When ordered Zr0.5Ti0.5N (C2/m) (-3% strain applied along the [001] axis) is calculated with vdW-DF-cx, the average DOS within approximately ±0.4 eV of the Fermi level is 0.383 states/eV per atom.

We ran PBE on Hf2NbCr2C5 (R3m) (spins ferromagnetic) and found that its average DOS within approximately ±0.4 eV of the Fermi level is 0.415 states/eV per atom, its spin polarization around the Fermi energy is 30.48 % and its maximum spin magnetic moment on a single atom is 1.562 μ_B.

When Nb3Hf5N8 (P2/m) (uniaxial ε_[100] = -1.5%, ε⊥ = 0) is calculated with PBE, the average DOS within approximately ±0.4 eV of the Fermi level is 0.320 states/eV per atom, the E_strain is 3.812 meV/atom and the σ_uniaxial (tensile > 0) is -7.042 GPa.

We ran PBEsol on Al12AgNiRh2 (I4/mmm) (external pressure of 2 GPa) and found that its average DOS within approximately ±0.4 eV of the Fermi level is 0.352 states/eV per atom.

We ran PBE+U on Fe2OF3 (Cmcm) (under biaxial strain of +1% in the (001) plane) (remark: not the ground state; doubtful) and found that its average DOS within approximately ±0.4 eV of the Fermi level is 0.261 states/eV per atom and its spin polarization around the Fermi energy is -100 %.

When MoTi2HfO8 (Cmmm) is calculated with r2SCAN, the average DOS within approximately ±0.4 eV of the Fermi level is 0.210 states/eV per atom, the spin polarization around the Fermi energy is 90.60 % and the maximum spin magnetic moment on a single atom is 1.472 μ_B.

We ran r2SCAN on LiZnC12 (P6/mmm) (+1.6% biaxial strain in the (11-20) plane, other dimensions held) and found that its average DOS within approximately ±0.4 eV of the Fermi level is 0.128 states/eV per atom.

When MnAu (C2/m) (-1.5% biaxial strain in the (100) plane, other dimensions held) is calculated with PBEsol, the average DOS within approximately ±0.4 eV of the Fermi level is 0.781 states/eV per atom, the maximum spin magnetic moment on a single atom is 3.394 μ_B, the E_strain is 7.850 meV/atom and the mean in-plane stress (negative in compression) is -5.563 GPa. In the lab, unstrained MnAu (distorted CsCl type, P4/mmm) shows an ordered moment of 3.5 μB (for Mn).

When Ni5Ge3 (C2/c) (at 5 GPa) is calculated with PW91, the average DOS within approximately ±0.4 eV of the Fermi level is 0.553 states/eV per atom.

We ran PBEsol on TaZrC2 (Pmm2) (under biaxial strain of -0.75% in the (001) plane) and found that its average DOS within approximately ±0.4 eV of the Fermi level is 0.273 states/eV per atom and its mean in-plane stress (negative in compression) is -4.756 GPa.

We ran AM05 on MoGeSi (Pnma) (under biaxial strain of +2.4% in the (001) plane) and found that its average DOS within approximately ±0.4 eV of the Fermi level is 0.121 states/eV per atom.

When ReMoTa2S8 (Cm) (under biaxial strain of +1.2% in the (100) plane) is calculated with PBE+D3(BJ) (remark: doubtful), the average DOS within approximately ±0.4 eV of the Fermi level is 0.242 states/eV per atom.

When ReMo2WSe8 (Pmm2) (under biaxial strain of +2% in the (010) plane) is calculated with PBE+D3(BJ), the average DOS within approximately ±0.4 eV of the Fermi level is 0.246 states/eV per atom, the E_strain is 8.683 meV/atom and the mean in-plane stress (negative in compression) is 3.450 GPa.

We ran PBE on LaPdFeGe2 (F222) (-0.8% biaxial strain in the (001) plane) and found that its average DOS within approximately ±0.4 eV of the Fermi level is 0.750 states/eV per atom and its maximum spin magnetic moment on a single atom is 2.141 μ_B.

When ordered MoS1.75Se0.25 (R3m) is calculated with PBEsol, the average DOS within approximately ±0.4 eV of the Fermi level is 0.605 states/eV per atom.

When HfMo2IrO8 (C2/m) is calculated with TPSS, the average DOS within approximately ±0.4 eV of the Fermi level is 0.280 states/eV per atom, the spin polarization around the Fermi energy is 75.27 % and the maximum spin magnetic moment on a single atom is 1.325 μ_B.

When MnCaSO2 (P4/mmm) (external pressure of 6 GPa) is calculated with PBE, the average DOS within approximately ±0.4 eV of the Fermi level is 0.256 states/eV per atom and the maximum spin magnetic moment on a single atom is 2.499 μ_B.

When Al3Co6TaTi2 (Pmm2) (under biaxial strain of +1.5% in the (001) plane) is calculated with optB86b-vdW, the average DOS within approximately ±0.4 eV of the Fermi level is 0.761 states/eV per atom, the spin polarization around the Fermi energy is 0.31 % and the maximum spin magnetic moment on a single atom is 0.242 μ_B.

When VMo3S8 (Imm2) (uniaxial ε_[001] = +1.5%, ε⊥ = 0) is calculated with LDA, the average DOS within approximately ±0.4 eV of the Fermi level is 0.232 states/eV per atom, the E_strain is 2.760 meV/atom and the σ_uniaxial (tensile > 0) is 3.484 GPa.

We ran PBE+D3(BJ) on TaNBr (P3m1) (external pressure of 3 GPa) and found that its average DOS within approximately ±0.4 eV of the Fermi level is 0.407 states/eV per atom.

We ran PBE+D3(BJ) on InB7P8 (Pmm2) (at 6 GPa) and found that its average DOS within approximately ±0.4 eV of the Fermi level is 0.115 states/eV per atom.

When Ti (I4/mmm) is calculated with r2SCAN, the average DOS within approximately ±0.4 eV of the Fermi level is 1.765 states/eV per atom.

We ran r2SCAN on Co2Mo (P6_3/mmc) and found that its average DOS within approximately ±0.4 eV of the Fermi level is 1.454 states/eV per atom.

We ran r²SCAN+rVV10 on W2Mo2SeTe7 (Pm) and found that its average DOS within approximately ±0.4 eV of the Fermi level is 0.246 states/eV per atom.